{"compound": "zinc-blende AsGa", "system": "nearest-neighbor Be_Ga–v_As pair, charge +1, spin 1/2, about Cs symmetry, nucleus: As with 4 Ga at 2.45 to 2.47 Å, 2.46 Å from the atom with the most spin, mean of 2 alike", "method": "r²SCAN on HSE06 geometries", "remark": "this charge is never the stable one; the isotropic part lacks core polarization; in a test radical the isotropic part was over 25% off the all-electron value", "isotropic ⁷⁵As hyperfine coupling a [MHz]": 35.3, "axial ⁷⁵As hyperfine coupling b (A∥ = a + 2b) [MHz]": 13.0}